1. ScPt<sub>3</sub> (space group Pm-3m), at the lattice parameters of GdPt<sub>3</sub>: MACE-MPA-0 (machine-learned potential) Hill-averaged shear modulus G<sub>H</sub> 58.48 GPa, VRH Young's modulus 151.3 GPa, elastic modulus C<sub>11</sub> 184.2 GPa, elastic modulus C<sub>12</sub> 90.67 GPa, elastic modulus C<sub>44</sub> 67.90 GPa, VRH Poisson's ratio 0.293